Computed values

MgPd2Ag6 (C2/m); r2SCAN; unit cell dimension a 12.37 Å; unit-cell edge length b 4.004 Å; length of lattice vector c 6.394 Å; volumetric mass density 9.793 g/cm^3; mean nearest-neighbor separation 2.816 Å; β (conventional cell) 108.8 degrees
Ba2Au3 (Cmcm); r2SCAN; unit cell dimension a 4.335 Å; unit-cell edge length b 29.89 Å; length of lattice vector c 4.759 Å; volumetric mass density 9.324 g/cm^3; mean nearest-neighbor separation 3.066 Å; mean interatomic distance between barium and its 7 nearest neighbouring atoms 3.428 Å
Mg3V2O8 (Cmce), Sn(V) defect, 1 out of 4; r2SCAN; unit cell dimension a 6.105 Å; unit-cell edge length b 11.51 Å; length of lattice vector c 8.431 Å; average distance from the dopant site to its 4 nearest neighbors 1.950 Å; relative change in volume per atom 3.583 %
Nb2CuAl3 (P63/mmc), Pd(Cu) defect, Pd doping level: 8.33%; r2SCAN; unit cell dimension a 5.133 Å; length of lattice vector c 7.963 Å; average distance from the dopant site to its 6 nearest neighbors 2.513 Å; relative change in volume per atom 0.339 %
YPt3P (Pm); r2SCAN; unit cell dimension a 3.976 Å; unit-cell edge length b 3.976 Å; length of lattice vector c 5.487 Å
GaAlSb2 (Pca21), Cd(Ga) defect, 1 out of 8; r2SCAN; unit cell dimension a 7.553 Å; unit-cell edge length b 7.556 Å; length of lattice vector c 7.547 Å; average distance from the dopant site to its 4 nearest neighbors 2.819 Å; relative change in volume per atom 0.591 %
tetragonal SrHfO3, Ti(Hf) defect, 1 out of 6; r2SCAN; unit cell dimension a 5.705 Å; length of lattice vector c 8.220 Å; average distance from the dopant site to its 6 nearest neighbors 1.978 Å; relative change in volume per atom -2.191 %
Ir3Co4Pt (P4mm); r2SCAN; unit cell dimension a 2.726 Å; length of lattice vector c 13.81 Å; volumetric mass density 16.30 g/cm^3; mean nearest-neighbor separation 2.533 Å; minimum nearest-neighbour distance 2.403 Å
MoIr3O8 (R-3), F(O) defect (next to 3 Ir), 1 out of 16; r2SCAN; unit cell dimension a 6.989 Å; length of lattice vector c 8.517 Å; average distance from the dopant site to its 3 nearest neighbors 2.089 Å; relative change in volume per atom 0.996 %
V2GaC (P63/mmc), Ta substituting for V, 6.25% Ta; r2SCAN; unit cell dimension a 2.932 Å; length of lattice vector c 12.83 Å; average distance from the dopant site to its 3 nearest neighbors 2.116 Å; relative change in volume per atom 1.355 %
CuAl2O4 (I41/amd), In(Cu) defect, 1 out of 4; PBEsol; unit cell dimension a 5.780 Å; length of lattice vector c 8.132 Å; average distance from the dopant site to its 4 nearest neighbors 2.018 Å; relative change in volume per atom 2.842 %
BeAg2GeSe4 (I-4); r2SCAN; unit cell dimension a 5.938 Å; length of lattice vector c 10.44 Å
Li2MgSi (F-43m), Na(Li) defect (next to 4 Li and 4 Si), 1 out of 32; r2SCAN; unit cell dimension a 6.386 Å; average distance from the dopant site to its 8 nearest neighbors 2.846 Å; relative change in volume per atom 1.152 %
GeAs2Te4 (R-3m); r2SCAN+rVV10; unit cell dimension a 4.087 Å; length of lattice vector c 40.42 Å; vs experimental value: a = 4.083, c = 40.38 Å (trigonal)
CsCeCuS3 (Cmcm), La(Ce) defect, 1 out of 6; PBEsol; unit cell dimension a 4.011 Å; unit-cell edge length b 15.02 Å; length of lattice vector c 10.45 Å; average distance from the dopant site to its 6 nearest neighbors 2.819 Å; relative change in volume per atom 1.290 %
CaMg6In4 (P-6m2); r2SCAN; unit cell dimension a 8.344 Å; length of lattice vector c 4.545 Å
ZrTiFe2 (P4/mmm); r2SCAN; unit cell dimension a 3.047 Å; length of lattice vector c 6.120 Å
AgP3O8 (C2/m); HSE06; unit cell dimension a 7.691 Å; unit-cell edge length b 4.834 Å; length of lattice vector c 8.259 Å
H2MnP2O7 (C2/c), Si(P) defect, 1 out of 8; r2SCAN; unit cell dimension a 7.062 Å; unit-cell edge length b 7.800 Å; length of lattice vector c 9.401 Å; average distance from the dopant site to its 4 nearest neighbors 1.628 Å; relative change in volume per atom -1.721 %
MgCdZn4O6 (P3), Li(Zn) defect (site 1 of 2), 1 out of 12; r2SCAN; unit cell dimension a 5.709 Å; length of lattice vector c 5.252 Å; average distance from the dopant site to its 4 nearest neighbors 2.020 Å; relative change in volume per atom -0.670 %
Bi2Te3, As(Te) defect (site 2 of 3) in a sheet, 1 out of 18; r2SCAN; unit cell dimension a 4.347 Å; unit-cell edge length b 10.92 Å; distance between the outermost atomic planes 6.703 Å; average distance from the dopant site to its 3 nearest neighbors 2.800 Å; relative change in area per atom -2.024 %
Sc5SbTe4 (I4/m), Br(Te) defect, 1 out of 12; r2SCAN; unit cell dimension a 9.321 Å; length of lattice vector c 5.869 Å; average distance from the dopant site to its 6 nearest neighbors 3.141 Å; relative change in volume per atom -0.116 %
SbTaO4 (Pnna), Sn(Ta) defect, 1 out of 8; r2SCAN; unit cell dimension a 5.565 Å; unit-cell edge length b 11.88 Å; length of lattice vector c 4.957 Å; average distance from the dopant site to its 6 nearest neighbors 2.057 Å; relative change in volume per atom -0.161 %
SrLaAgSe3 (C2/m); PBEsol; unit cell dimension a 18.60 Å; unit-cell edge length b 4.206 Å; length of lattice vector c 8.524 Å
TaIr4Al5 (P4/mmm), Zr(Ta) defect, 1 out of 4; r2SCAN; unit cell dimension a 2.960 Å; length of lattice vector c 16.14 Å; average distance from the dopant site to its 12 nearest neighbors 2.920 Å; relative change in volume per atom 0.805 %
Hf2N2O (C2/m), C(N) defect (next to 4 Hf and 1 N), C doping level: 8.33%; r2SCAN; unit cell dimension a 13.75 Å; unit-cell edge length b 3.242 Å; length of lattice vector c 8.090 Å; average distance from the dopant site to its 5 nearest neighbors 2.211 Å; relative change in volume per atom 0.692 %
rhombohedral Bi2Se3 (R-3m), Sb substituting for Se (3-fold site), 1 in 21; r2SCAN+D3(BJ); unit cell dimension a 4.152 Å; length of lattice vector c 29.13 Å; average distance from the dopant site to its 3 nearest neighbors 2.998 Å; relative change in volume per atom -0.438 %
WPd7 (I4/mmm), Cu substituting for Pd (next to 8 Pd and 4 W), 3.57% Cu; r2SCAN; unit cell dimension a 3.924 Å; length of lattice vector c 15.41 Å; average distance from the dopant site to its 12 nearest neighbors 2.692 Å; relative change in volume per atom -0.495 %
Ga2SnTe (I-42d), Cd(Ga) defect, Cd doping level: 6.25%; r2SCAN; unit cell dimension a 6.201 Å; length of lattice vector c 12.58 Å; average distance from the dopant site to its 4 nearest neighbors 2.805 Å; relative change in volume per atom 0.912 %
epsilon-W2C, Pb(W) defect, 1 out of 18; r2SCAN; unit cell dimension a 5.268 Å; length of lattice vector c 4.801 Å; average distance from the dopant site to its 3 nearest neighbors 2.425 Å; relative change in volume per atom 2.877 %
Y3PtIn5 (P-62m); r2SCAN; unit cell dimension a 7.477 Å; length of lattice vector c 4.468 Å; volumetric mass density 7.951 g/cm^3; mean nearest-neighbor separation 2.909 Å; minimum nearest-neighbour distance 2.869 Å
Ti5TaRu6 (Immm); r2SCAN; unit cell dimension a 4.361 Å; unit-cell edge length b 6.163 Å; length of lattice vector c 13.07 Å; volumetric mass density 9.706 g/cm^3; mean nearest-neighbor separation 2.655 Å; minimum nearest-neighbour distance 2.646 Å